{"compound": "Hf2Zr2TaNbN6", "space_group": "C2, no. 5", "method": "revPBE", "remark": "doubtful: it includes the strain energy of another functional's geometry", "energy of mixing from HfZrNbN3 and HfZrTaN3 in the Imm2 structure [meV/atom]": -3.206}
{"compound": "dipotassium hexafluorotitanate", "space_group": "P-3m1, no. 164", "system": "(10-10) facet, 9.9 Å thick layer", "method": "PBEsol", "electron affinity [eV]": 2.47}